DFT results

formula & space group & case & method & remark & pair binding energy (negative = bound) [eV] \\
\hline
Ga9Al6P3As10Te2 & P1 & dopants on mutually distant sites & r2SCAN+D4 & doubtful: the reference from which the result counts may be unsound & 0.002 \\
Sc7BiTe2Se2 & P1 & dopants on mutually distant sites & vdW-DF3-opt1 & doubtful: it includes the strain energy of another functional's geometry & -2.071 \\
Nb2Mo2O9N & P1 & intermediate pair & MS-B86bl & doubtful: it includes the strain energy of another functional's geometry & -0.810 \\
Ru2Al11Pb & P1 & dopants on mutually distant sites & DFT-PBEsol & doubtful: the reference from which the result counts may be unsound & -0.170 \\
Sr4Pt2Cu6PbAs7 & C2 & close pair & r2SCAN+rVV10 & doubtful: the cells may differ in a second way, such as a distortion that only some of them made, so their differences needn't come from the stated change & -0.107 \\
Pd9PtAl4 & P1 & dopants on mutually distant sites & DFT-PBEsol & doubtful: the reference from which the result counts may be unsound & 0.149 \\
Ag4In2B2PSe7 & P1 & close dopant pair & PET-OMAD-S (machine-learned potential) & - & 0.204 \\
Al25Te2P27 & Cm & close dopant pair & r2SCAN+D3(BJ)-ATM & doubtful & -0.944 \\
In4Ga4Te7I & P1 & middle pair & MS0 & doubtful: it includes the strain energy of another functional's geometry & 0.383 \\
Ta4Ir4Al7Pb & I4/mmm & intermediate pair & r2SCAN+SOC & doubtful: it includes the strain energy of another functional's geometry & -0.149 \\
Ba2ZnSi2SO6 & P1 & dopants on mutually distant sites & DFT-PBEsol & - & 0.465 \\
Ga3Al19In2Sb24 & P3 & dopants on mutually distant sites & r2SCAN+D3(BJ)-ATM & - & -0.003 \\
Rb3Ag3SbSe8 & P1 & close dopant pair & r2SCAN+D4 & doubtful: the reference from which the result counts may be unsound & 0.653 \\
Cd3Hg2ZnSbSe5 & P1 & intermediate pair & MACE-MPA-0 (machine-learned potential) & - & 0.076 \\
Sc2Cu2Hf2AsS7 & P1 & close dopant pair & MS0 & doubtful: it includes the strain energy of another functional's geometry & -1.109 \\
In2Ga6AsSe7 & P1 & close dopant pair & PET-OMat-S+D3(BJ) (machine-learned potential) & - & -0.135 \\
La2Nb25C27 & R-3m & far pair & DFT-PBEsol & doubtful & -0.302 \\
Ge2MgSb7Te14 & Pm & close dopant pair & PET-MAD-S 1.6 (machine-learned potential) & doubtful: it includes the strain energy of another functional's geometry & 0.197 \\
Cu5Si10Ge2P13 & Cm & close dopant pair & DFT-PBEsol & - & -0.629 \\
Hf8Zr2C7N & Pm & intermediate pair & DFT-r2SCAN & doubtful & 0.040 \\
VAu7Cu8 & C2/m & dopants on mutually distant sites & CHGNet 0.3.0 (machine-learned potential) & - & 0.019 \\
Ti6Zn5CoN2 & Imma & dopants on mutually distant sites & vdW-DF2 & doubtful: it includes the strain energy of another functional's geometry & 0.015 \\
Mg2GaHg5Te8 & I-42m & dopants on mutually distant sites & CHGNet 0.3.0 (machine-learned potential) & doubtful: it relaxed to a cell whose proportions differ from the given one's by over 8% & 0.065 \\
Mg7CuSi4 & Pm & dopants on mutually distant sites & PBEsol+D3(BJ) & doubtful: it includes the strain energy of another functional's geometry & -0.084 \\
ordered Ge4RuAs0.5P3.5 & P1 & dopants on mutually distant sites & r2SCAN+D3(BJ)-ATM & doubtful: it includes the strain energy of another functional's geometry & 0.015 \\
In7NiSe8 & P3m1 & close dopant pair & MACE-MPA-0 (machine-learned potential) & doubtful: it includes the strain energy of another functional's geometry & 0.145 \\
PdW15 & R-3m & close pair & EAM (force field) & - & -0.373 \\
Pt4In7Fe & Immm & close dopant pair & DFT-r2SCAN & doubtful: the run may have ended in a false, metastable or unconverged electronic or spin state & -0.087 \\
Na2Tl6TeBr7 & Imm2 & close dopant pair & PET-MAD-S 1.6 (machine-learned potential) & doubtful & -0.220 \\
NaSc7C6 & P21 & dopants on mutually distant sites & MACE-MPA-0 (machine-learned potential) & - & 0.355 \\
MgAl11N8As4 & P3m1 & dopants on mutually distant sites & DFT-HSE06 & doubtful: it includes the strain energy of another functional's geometry & -0.062 \\
ZnCo5Al3Si6 & C2/m & close dopant pair & DFT-HSE06 & doubtful: it includes the strain energy of another functional's geometry & 1.391 \\